compound & space group & theory & remark & average sound velocity v_m [km/s] & maximum sound velocity over all directions [km/s] & lowest elastic wave velocity along any direction [km/s] & polycrystalline specific acoustic impedance ρv_L [MRayl] & Cahill's glass limit of the phonon thermal conductivity at room temperature [W/(m K)] \\
\hline
RbSn & C2/c & r2SCAN & - & 1.38 & 2.64 & 1.00 & 8.8 & 0.21 \\
NaHSe & Cc & r2SCAN & - & 0.99 & 3.54 & 0.36 & 5.9 & 0.30 \\
CaIr4Zn2Ge2 & I4/mmm & r2SCAN & metallic, and in good metals electrons carry most of the heat & 2.82 & 4.74 & 2.31 & 58.5 & 0.78 \\
tetragonal KMgInSb2 & I-4m2 & r2SCAN+rVV10 & - & 1.56 & 3.88 & 0.94 & 12.9 & 0.32 \\
trigonal K2SnAs2S6 & P-3 & r2SCAN+rVV10 & - & 2.62 & 5.18 & 1.92 & 13.9 & 0.56 \\
monoclinic RbLu2TaO6 & P21 & PBEsol & - & 3.21 & 5.33 & 2.68 & 46.6 & 0.97 \\
hexagonal Cs2KZn3As3 & P-62m & r2SCAN+rVV10 & - & 2.37 & 4.54 & 1.68 & 17.5 & 0.47 \\
rhombohedral EuYbPCl & R-3m & r2SCAN & metallic, and in good metals electrons carry most of the heat & 2.35 & 3.74 & 1.90 & 22.3 & 0.48 \\
tetragonal CuZn2GaSe4 & P-42c & r2SCAN+rVV10 & - & 2.62 & 4.82 & 1.85 & 24.8 & 0.62 \\
hexagonal RbCdSb & P-6m2 & r2SCAN+rVV10 & - & 1.94 & 3.95 & 1.41 & 14.9 & 0.33 \\